We ran HSE06 on r²SCAN geometries on a Ga atom (bonded to 5 O; 3.30 Å from the defect) at an O vacancy (charge +2; the missing O was bonded to 2 In and 1 Ga; nearest metals In at 2.1 Å, Ga at 2.2 Å, In at 2.5 Å, In at 2.9 Å and In at 3.1 Å) in amorphous InGaO_x (In/Ga = 1/2) (remark: such values missed their lab check; a learned potential made the glass; includes a lasting rearrangement of the glass) and found that its C_Q (e²qQ/h) of ⁷¹Ga is 20.8 MHz.
When a hydroxyl's O at interstitial H (charge +1) in amorphous In-Ga-Zn oxide (In:Ga:Zn = 1:1:2) is calculated with DFT (r2SCAN) (remark: such values missed their lab check; a learned potential made the glass; some sites include a lasting rearrangement of the glass), the mean abs(C_Q) of ¹⁷O bonded to 1 In and 1 Ga (3 sites) is 6.37 MHz, the mean abs(C_Q) of ¹⁷O over 3 sites coordinated by 1 In, 1 Ga and 1 Zn is 5.32 MHz, the mean abs(C_Q) of ¹⁷O bonded to 1 In and 2 Zn (9 sites) is 4.93 MHz and the size of the quadrupole coupling C_Q of ¹⁷O, mean over the 3 sites where it's bonded to 3 Zn is 5.74 MHz.
We ran r²SCAN on r²SCAN+rVV10 geometries on an F atom (in F5W; bonded to W; accepting an H bond from O; one of 4 alike) of the adsorbed product of the step O-H* + WF6 → O-WF5* + HF on hydroxylated wurtzite ZnO(10-10), with 3.0 terminal OH, 3.0 bridging OH and 3.0 H2O per nm² (coverage 0.75 per nm²) (remark: the product may have lower forms; less sure, as electrons probably drifted into a level that the hole pulls down) and found that its final-state partial charge on F from Bader analysis, including the charge of the core hole is 0.03 e and its increase in the adsorbate's Bader electron population with the core hole (an overestimate of the charge transfer) is 0.19.
When a single interstitial Re atom in a-Ta₅₀N₃₂O₁₈ (largest-void insertion with ionic relaxation, mean of the per-site values) is calculated with PBEsol on r²SCAN geometries (remark: the same calculation in r2SCAN missed its lab check; a learned potential made the glass; the glass settled further at some sites; single hops understate the barrier to diffusion), the migration barrier of the lowest-energy single hop, relative to its starting site is 1.37 eV and the E_sol at the saddle point of the easiest hop, referenced to bulk Re is 2.94 eV.